Formula	Space group	Method	Result	experiment
YAgPo2	Imma	GGA-PBEsol	cell volume per atom 29.7 A^3/atom	-
Cd4Sb2S	I4/mmm	PET-MAD-S 1.6 (machine-learned potential)	min. optical phonon freq. at Γ (imag. as negative) -54.83 cm⁻¹	-
ordered Cs0.25Li0.75TaO3	Im-3	r²SCAN	strong optical absorption onset E_onset at 10 μm⁻¹ 3.448 eV; spectral reflectance at 589 nm 17.29 %; refractive index at 589 nm 2.424; optical extinction coefficient at a wavelength of 589 nm 0.000; refractive index at 193 nm 1.913; optical extinction coefficient at a wavelength of 193 nm 1.651	-
Sn2La2O7	Fd-3m	HSE	calculated energy band gap 4.48 eV	band gap = 4.5 eV (pyrochlore)